DFT results

α-quartz SiO2 [No. 154], silicon-site boron next to oxygen-site nitrogen, charge +1, C1 symmetry, local vibrational mode: the 3rd highest of 3, shared by the defect's N and B, in a phonon gap by DFT (r2SCAN) (remark: its lab check passed, but had no case like this) -> harmonic vibrational frequency shift on substituting ¹⁰B for the defect's ¹¹B 14.1 cm-1, change in harmonic vibrational frequency on ¹⁵N labelling of the ¹⁴N atom of the defect -13.1 cm-1
a-InGaZnO4 at a low density of 4.75 g/cm³, Zn atom (bonded to 4 O at 1.88 to 2.27 Å), pristine, quenched model 5 by DFT (r2SCAN) (remark: such values missed their lab check; a learned potential made the glass) -> ⁶⁷Zn quadrupole coupling constant (C_Q) -31.0 MHz, quadrupole asymmetry parameter η 0.88